First-principles data

We ran r²SCAN on HSE06 geometries on Mn replacing Hf (Mn(Hf)) in monoclinic hafnia (charge -2, spin 5/2, about C1 symmetry, nucleus: O with 2 Hf at 1.98 to 2.05 Å and 1 Mn at 2.11 Å, 2.11 Å from the atom with the most spin) (remark: in a test radical the isotropic part was over 25% off the all-electron value) and found that its isotropic part of the ¹⁷O hyperfine tensor is -8.91 MHz and its ¹⁷O axial hyperfine parameter b with A∥ = a + 2b is -1.06 MHz.
We ran r²SCAN + T-matrix and Boltzmann transport on H replacing N (H(N)) in beta-silicon nitride (2c (on the threefold axis) N site, neutral, H relaxed off the site, 1e20 defects/cm³) (remark: this method missed its lab check; this method makes the pure crystal's conductivity far too high; rough, as an atom is too loosely held to be harmonic) and found that its mode-averaged phonon-defect scattering rate at ν = 2 THz is 7.1 ns⁻¹, its mode-averaged phonon-defect scattering rate at ν = 3 THz is 41 ns⁻¹, its mode-averaged phonon-defect scattering rate at ν = 4 THz is 100 ns⁻¹, its mode-averaged phonon-defect scattering rate at ν = 6 THz is 160 ns⁻¹, its mode-averaged phonon-defect scattering rate at ν = 8 THz is 130 ns⁻¹ and its mode-averaged phonon-defect scattering rate at ν = 12 THz is 110 ns⁻¹.